First-principles data

Task: estimate the r2SCAN+rVV10 result for P21/c ZrO2 co-doped with 6.25% La and 6.25% Sc on the cation sublattice, charge-compensated by vacancies on 3.12% of O sites (stress-free, Zr28La2Sc2O62 SQS supercell, one configuration).
Answer: effective coordination number of O 3.3 and mean bond length of oxygen atoms 2.144 Å

Q: What does optB88-vdW//rev-vdW-DF2 give for the reaction Al(N(CH3)2)3* → Al(N(CH3)2)2* + N(CH3)2* on Al-terminated RuAl(100) precovered with 1.9 dmbd per nm² (1.61 nm² cell, dmbd: 2,3-dimethylbutadiene) (remark: the same calculation in rev-vdW-DF2 missed its lab check on clean surfaces' barriers; the layer rearranges into a higher form than its reference, and a lower one may exist)?
A: The activation energy from the adsorbed reactant is 1.56 eV and the apparent activation barrier, referenced to the gas-phase reactant is 0.61 eV.

Q: What does r2SCAN meta-GGA give for a sulfur-for-silicon substitution (SSi) in 4H-SiC (space group P6_3mc) (4H polytype, charge -2, C1 symmetry, atom: the defect's S, with 2 C as neighbours)?
A: The highest local vibrational mode (LVM) frequency with only this atom allowed to move is 371 cm⁻¹, the second-highest vibrational wavenumber from the single-atom partial Hessian (all other atoms frozen) is 360 cm⁻¹ and the single-atom vibrational frequency in the softest direction with all other atoms frozen is 335 cm⁻¹.

Task: estimate the r2SCAN meta-GGA result for an O atom (bonded to 1 In and 3 Zn at 1.95 to 2.18 Å) in amorphous oxide of In and Zn in the atomic ratio 1:2 (pristine, quenched model 5) (remark: such values missed their lab check; a learned potential made the glass).
Answer: ¹⁷O quadrupolar coupling constant C_Q 2.03 MHz and asymmetry parameter of the nuclear quadrupole interaction 0.67

Q: What does optB88-vdW//rev-vdW-DF2 give for CH3CHCHN(CH3)CH3(ads) → N(CH3)2(ads) + CH3CHCH(ads) on NiSi(010) (Ni–Si termination, axis order b < a < c) (remark: not checked against measurements)?
A: The energy of reaction with all species adsorbed separately is -0.50 eV.

Q: What does PBEsol on r2SCAN+rVV10 geometries give for perovskite (BaZrO3)_8 containing 1 Zr-site Sc and 1 O-site F (most stable configuration found, stress-free, Pm symmetry, pseudocubic setting (a ≤ b ≤ c)) (remark: not checked against measurements; its symmetry isn't settled)?
A: The mean Born dynamical charge of barium in the a direction is 2.71 e, the mean Ba BEC along b is 2.73 e, the mean Z*_cc(Ba) is 2.79 e, the mean Born dynamical charge of zirconium in the a direction is 6.04 e, the mean Zr BEC along b is 6.04 e and the mean Z*_cc(Zr) is 5.85 e.

Q: What does PBEsol on HSE06 geometries give for a defect pair of a boron-for-silicon substitution and a sodium interstitial defect (B_Si–Na_i) in α-quartz SiO2 (charge -1, spin 1/2, about C1 symmetry, nucleus: Na with 6 O at 2.14 to 2.49 Å, part of the defect, 3.02 Å from the atom with the most spin) (remark: this charge is never the stable one; the isotropic part lacks core polarization)?
A: The isotropic ²³Na HFCC is 9.99 MHz and the axial component (A∥ − A_iso)/2 of the sodium-23 hyperfine tensor is 0.50 MHz.

Q: What does HSE06 ΔSCF on r2SCAN+rVV10 geometries give for a surface Al atom (bonded to 3 O, and to Cl of the adsorbate; 0.5 Å above the adsorbate-free surface's top heavy atom) beside reacted WOCl4 (split into Cl2OW (on Al and O) and 2 × Cl (on Al)) on bare α-Al2O3 (0001) substrate (0.73 nm⁻² coverage) (remark: its lab check passed, but had no case like this; its calibration, in a metal, may not carry over; other products may be lower)?
A: The Al 2p3/2 core-level binding energy (CLBE, from the surface's pre-adsorption vacuum level, aligned to one measured peak) is 77.96 eV.